Computed values

monoclinic Si5Ge [#4]; N12-SX (remark: doubtful: it includes the strain energy of another functional's geometry); mixing energy relative to Ge and Si in the P43212 structure: 18.29 meV atom⁻¹